First-principles data

- orthorhombic Ba2As2S5 (space group Pca2_1): r2SCAN+rVV10 mean electron mass 0.44 electron masses
- monoclinic thallium scandium uranium telluride Tl3Sc2UTe6 (space group C2/m): r2SCAN+rVV10 mean electron mass 1.00 electron masses
- monoclinic rubidium chromium vanadium sulfide RbCrVS3 (space group P2_1/m): r2SCAN mean electron mass 3.90 electron masses
- tetragonal rubidium sodium manganese sulfide RbNa2MnS4 (space group I-42m): r2SCAN+rVV10 mean electron mass 2.70 electron masses